According to HSE06 (relaxed in HSE06), N occupying the oxygen site in amorphous 1:1:2 In-Ga-Zn oxide (O site with Ga–O = 1.90 Å, Zn–O = 2.08, 2.25 Å and In–O = 2.09 Å before defect formation) (remark: a learned potential made the glass; not checked against measurements, and a related check on crystals missed; the RPA puts such levels lower in energy; one site in one model) has a (+1/-1) level's depth below the conduction band minimum of 1.53 eV.